First-principles data

r2SCAN+U gives nickel metaphosphate (NiP₂O₆) in C2/c, #15 an incompressibility of 77 GPa.

r2SCAN predicts that AgZr(BO₃)₂ in C2/c, #15 has a main component Vzz of the EFG tensor at B of 2.64 ×10²¹ V/m², an asymmetry parameter of the electric field gradient at B of 0.19, a modulus of the boron nuclear quadrupole coupling e²Qq/h of 2.60 MHz and a B NQR frequency ν_NQR (highest line) of 1.31 MHz.

r2SCAN predicts that LaCeCu₂O₂Se₂ in P4mm, #99 has an average La Bader charge of 2.03 e, an average Ce Bader charge of 2.01 e, an average Cu Bader charge of 0.35 e, an average O Bader charge of -1.34 e and an average Se Bader charge of -1.04 e.

HSE06 gives strontium tetrafluoroborate (Sr(BF₄)₂) in P3̄m1, #164 a calculated electronic band gap of 10.21 eV.

r2SCAN gives Bi₆SnO₁₂ in R3̄, #148 a bulk modulus −V(∂P/∂V) of 99.2 GPa.

r2SCAN gives Y₂Pd₄ZnGa₃ in P4̄m2, #115 an occupation n_4s per Ga atom of 1.2, a centre of gravity of the occupied Ga 4s states with respect to the Fermi energy of -6.83 eV, an occupation n_4p per Ga atom of 2.4 and a centre of gravity of the occupied Ga 4p states with respect to the Fermi energy of -3.00 eV.

r2SCAN gives L21 Cu₂MnAl a reflectance at 450 nm of 29 %, a reflectance at 550 nm of 47 %, a reflectance at 633 nm of 70 % and a reflectance at 650 nm of 72 %.

r2SCAN gives Ca₃YB₂₄ in Cmmm, #65 an E_form of -0.48 eV per atom.

r2SCAN predicts that Ba₂SrGe₆ in Immm, #71 has a shear modulus μ of 17.8 GPa, an elastic modulus (E) of 45.8 GPa, a Poisson's coefficient ν of 0.29, a ρ_calc of 4.81 g/cm³, a bulk modulus −V(∂P/∂V) of 34.0 GPa and an A^U of 1.3.

r2SCAN gives tetragonal silver(II) oxide a hole effective mass in the ab plane of 1.2 mₑ and a mh* (∥ c) of 1.9 mₑ.

r2SCAN predicts that LiTlPbF₆ in P312, #149 has a dNN(Li–F) of 2.05 angstrom, a dNN(Tl–F) of 2.17 angstrom and a dNN(Pb–F) of 2.47 angstrom.

r2SCAN+rVV10 predicts that Cs₃Nd₂ErS₆ in C2/m, #12 has an average Cs Bader charge of 0.79 e, an average Nd Bader charge of 1.96 e, an average Er Bader charge of 1.98 e and an average S Bader charge of -1.38 e.

HSE06 predicts that RbTl₂PbBr₅ in Immm, #71 has a calculated direct band gap of 3.09 eV, a calculated SOC-corrected band gap of 2.38 eV and a calculated minimum direct band gap with spin-orbit coupling of 2.38 eV.

r2SCAN gives ScNbC in Pmmn, #59 a bare intraband plasma frequency ħω_p of 3.26 eV, a minimum unscreened plasma energy over polarizations of 1.66 eV, a lowest plasmon energy ħω_pl of 17.15 eV, a −Re(ε)/Im(ε) at a wavelength of 633 nm of 0.13, a solar absorptance of an opaque sample of 48 % and a T_lum (film thickness 10 nm) of 36 %.

HSE06 predicts that delta-Y2S3 in P21/m has a calculated electronic band gap of 2.38 eV. Measurements on it find a band gap of 2.58 eV (monoclinic).

r2SCAN predicts that Ca₃Ga₂N₄ in C2/m, #12 has an energy above the convex hull of 15 meV per atom, an energy of cohesion of 4.37 eV per atom and a ρ_calc of 4.04 g/cm³. In the lab, Ca3Ga2N4 (α, C2/c) shows a density of 4.211 g/cm³ (monoclinic, X-ray density).